First-principles data

MoSi2N4 on arsenene / r2SCAN+rVV10 with HSE06 band edges / ΔEc (MoSi₂N₄ relative to arsenene): -0.0664 eV
LaOI on MoTeSe / r2SCAN+rVV10 with HSE06 band edges / ΔEc (LaOI relative to MoTeSe): 1.65 eV